[r²SCAN] NaAgMgSnS4 in I-4: effective mass of electrons = 0.29 m_0
[r²SCAN] tetragonal GeSiO4 in I41md, -2% uniaxial strain parallel to [110]: lattice constant a = 6.049 Å, c lattice constant = 5.560 Å, ρ = 5.380 g/cc, avg. NN distance r_NN = 1.784 Å, distance from oxygen to the closest atom in its first coordination shell = 1.760 Å, first-shell O bond distance (max.) = 1.873 Å
[r²SCAN] tetragonal YZrTe in P4/nmm: basal-plane ρ_e-ph at 300 K = 16.36 μΩ-cm, phonon contribution to the c-axis resistivity at 300 K = 51.62 μΩ-cm, λ_e-ph = 0.281, electronic mean free path ℓ at 300 K = 10.03 nm
[GGA-PBEsol] monoclinic Sn2GeSi in C2, +2.4% strain along [100], no Poisson relaxation (remark: without LO-TO splitting): highest-frequency Γ mode without LO–TO splitting = 411 cm-1
[MACE-MPA-0 (machine-learned potential)] tetragonal HfMnAu4 in P4/mmm, external pressure of 4 GPa (remark: without LO-TO splitting): highest-frequency Γ mode without LO–TO splitting = 193 cm-1
[GGA-PBEsol] hexagonal SrPt2Au3 in P6/mmm: formation energy = -0.41 eV per atom
[WC] SrRhSi6 in P4/mmm, on the lattice of SrRhAl6: calculated energy band gap = 0.00 eV
[PET-OMat-S+D3(BJ) (machine-learned potential)] monoclinic Ag2HgGeS3Se in Cm (remark: without LO-TO splitting): highest-frequency Γ mode without LO–TO splitting = 362 cm-1
[PET-MAD-S 1.6+D3(BJ) (machine-learned potential)] trigonal ZnGa2SnO6 in P-3m1: lowest ω_opt(Γ) (< 0 if imaginary) = 37.42 cm-1, κ_l,avg (300 K) = 12.95 W/m·K, κ_L (⊥ c, 300 K) = 18.68 W/m·K, κ_L,c(300 K) = 1.502 W/m·K, mean phonon thermal conductivity κ_ph at 300 K, excluding phonon-isotope scattering = 13.38 W/m·K
[r²SCAN] cubic LaYCu2 in Fm-3m (remark: doubtful): avg. Fermi velocity v_F = 4.138 10⁵ m/s
[PBEsol+D3] rock-salt magnesium selenide: mean atomic volume = 20.2 A^3/atom
[r2SCAN+D3(BJ)] orthorhombic Ga6PAs4Sb in Pmm2 (remark: doubtful: it includes the strain energy of another functional's geometry): formation energy = -0.39 eV per atom
[r²SCAN] trigonal BeZnSe2 in P3m1, -1.5% uniaxial strain parallel to [0001]: strain averaged over the two transverse directions = 0.323 %
[RS-DDH] trigonal Mg2Zn6S5Se3 in P3m1: calculated energy band gap = 3.12 eV
[r2SCAN+D3(BJ)] HfSnSe2Te2 in C2/m, -1% biaxial strain in the (100) plane (remark: doubtful: it relaxed to a cell whose proportions differ from the given one's by over 8%): calculated energy band gap = 0.00 eV
[r²SCAN] rhombohedral BiAlO3 in R3c, under biaxial strain of +0.8% in the (11-20) plane: mean atomic volume = 11.3 A^3/atom